Simulation summary

a-SiCN:H (39 at.% H, Si36N22C28H54), reaction Si-H + HF → Si-F + H2 of one molecule with one Si-H bond, one 1.5 Å bond chosen for a low-energy saddle point, first coordination shell 1 H + 2 N + 1 C around the attacked Si and 1 Si around the leaving H / r2SCAN on r2SCAN+rVV10 geometries (remark: not checked against measurements; the glass is a bond-switching model) / energy of the pre-reaction complex relative to the gas-phase molecule and the bare glass -0.26 eV
Si3N4 in non-crystalline form, reaction Si-N + HF → Si-F + H-N of one molecule with one Si-N bond, single reaction site picked for a low TS: breaking bond 1.66 Å, first shell of attacked Si 4 N, first shell of leaving N 3 Si, angles to the bond at leaving atom 113° and 121° / rev-vdW-DF2 on r2SCAN+rVV10 geometries (remark: not checked against measurements; a learned potential made the glass) / energy of the pre-reaction complex relative to the gas-phase molecule and the bare glass -0.51 eV